Task: estimate the r2SCANh result for ordered In0.5Ga0.5BAs2 (#8) (at 10 GPa).
Answer: theoretical electronic band gap 0.76 eV

Task: estimate the optB88-vdW result for C28H22O2S4 (#14) (at 3 GPa).
Answer: theoretical electronic band gap 0.98 eV